Calculated properties

Calculations on decomposition of adsorbed SiHOH to adsorbed OH and adsorbed SiH on the Mo(321) surface with r2SCAN+rVV10//rev-vdW-DF2 (remark: not checked against measurements) yield a reaction energy (each species adsorbed separately) of -0.85 eV.